| Crystal | Space group | System | Method | Remark | Result |
|---|---|---|---|---|---|
| RuFe2Ga | F-43m | neutral Ru vacancy, 32-atom cell | AM05 | - | DOS near E$_F$ (about ±0.4 eV) 1.022 states/eV per atom; degree of spin polarisation around E$_F$ -16.37 %; total magnetic moment per cell 42.74 Bohr magnetons; largest atomic spin magnetic moment 2.718 Bohr magnetons |
| Pt$_3$Se$_8$Sn | C2/m, no. 12 | neutral F interstitial, 24-atom cell, from the pure elements | optB86b-vdW | doubtful: it includes the strain energy of another functional's geometry | formation energy -1.3 eV |
| Al$_7$Ti | Fm-3m, no. 225 | neutral O interstitial, 32-atom cell, Al-rich | r²SCAN | - | formation energy -3.7 eV |
| ordered Ge$_{0.5}$Si$_{2.5}$N$_4$ | I-4, no. 82 | neutral Si-site vacancy (site 1 of 2), 28-atom cell | GGA-PBEsol | doubtful: the cell isn't fully relaxed | calculated widest gap in the density of states around E$_F$ 2.934 eV; calculated gap between the highest occupied and lowest unoccupied levels 0.000 eV |
| Co$_3$Cu$_2$Ni$_5$ | P3m1, no. 156 | Fe substituting for Co (site 3 of 3), 16.7% Fe | r²SCAN | - | DOS near E$_F$ (about ±0.4 eV) 0.895 states/eV per atom; degree of spin polarisation around E$_F$ -67.89 %; total magnetic moment per cell 19.03 Bohr magnetons; largest atomic spin magnetic moment 2.840 Bohr magnetons |
| In$_2$Sc$_3$Te$_6$ | C2/m, no. 12 | (010) surface, 12.3 Å film | GGA-PBEsol | - | γ$_{surf}$ 0.7 J/m2 |
| CaPb$_2$Te$_3$ | - | film with its surfaces parallel to the (010) planes, about 10 Å thick, with Zn for the outermost Ca | HISS | - | IP 5.0 eV |
| ordered HgSe$_{0.125}$Te$_{0.875}$ | P-42m, no. 111 | - | GGA-PBEsol | - | ΔH$_f$ -0.2 eV/atom |
| ordered Sn$_{0.25}$Ge$_{0.75}$S$_{0.5}$Se$_{0.5}$ | Cm, no. 8 | neutral Ge-on-Sn antisite defect (3-fold site), 32-atom cell, from the pure elements | r²SCAN | doubtful: it includes the strain energy of another functional's geometry | formation energy 0.5 eV |
| AlMn$_2$W | Fm-3m, no. 225 | - | r²SCAN | - | net magnetization 0.9 μB/atom |
| orthorhombic URuB4 | Cmmm | - | SevenNet-0 (machine-learned potential) | - | average volume per atom 10 A^3/atom |
| SnTiZr | - | film with its surfaces parallel to the (001) planes, about 8 Å thick (on the ordered crystal's own axes), with Si for the outermost Sn | PBEsol+DMFT | - | largest long-lived d-shell local moment in the paramagnetic state 0.355 Bohr magnetons; largest instantaneous d-electron local moment 1.650 Bohr magnetons; mass enhancement factor 1.158 |